{"compound": "RhAgCu4", "space_group": "P4/mmm", "method": "HSE06 hybrid DFT", "density of states within about 0.2 eV of the Fermi energy [states/eV per atom]": 0.423}
{"compound": "BaLuPd2P2", "space_group": "P-3m1", "system": "with the lattice vectors of BaLaPd2P2", "method": "revTPSS", "density of states within about 0.2 eV of the Fermi energy [states/eV per atom]": 0.233}
{"compound": "V4In3", "space_group": "P6/mmm", "method": "optB88-vdW", "remark": "not the ground state; doubtful", "density of states within about 0.2 eV of the Fermi energy [states/eV per atom]": 1.171}
{"compound": "Heusler FeCo2Ga", "system": "biaxially strained by +2.4% in the (001) plane", "method": "r2SCAN meta-GGA", "density of states within about 0.2 eV of the Fermi energy [states/eV per atom]": 0.466, "average band velocity magnitude at EF [10⁵ m/s]": 4.391, "spin polarization near EF [%]": -21.50, "maximum local spin moment [μB]": 2.980, "strain energy Es [meV/atom]": 10.34, "mean in-plane stress σ∥ (positive = tensile) [GPa]": 5.705}